{"compound": "RbLi2(NH2)3", "space_group": "Cmcm", "method": "r2SCAN+rVV10", "me* along c [m_e]": 0.42, "conduction-band effective mass along a [m_e]": 0.50, "electron effective mass me* along the b direction [m_e]": 0.57}
{"compound": "YCd₄O(BO₃)₃", "space_group": "Cm", "method": "r2SCAN", "electron effective mass me* along the b direction [m_e]": 0.38, "me* (14° from a*) [m_e]": 0.39, "effective mass of electrons at an angle of 14° to the crystallographic c axis [m_e]": 0.45}
{"compound": "calcium metagermanate", "space_group": "C2/c", "method": "r2SCAN", "effective mass of electrons at an angle of 12° to the crystallographic c axis [m_e]": 0.40, "me* (12° from a*) [m_e]": 0.48, "electron effective mass me* along the b direction [m_e]": 0.49}
{"compound": "sodium cobalt oxide (Na₉Co₂O₇)", "space_group": "Pca2₁", "method": "r2SCAN+U", "me* along c [m_e]": 13}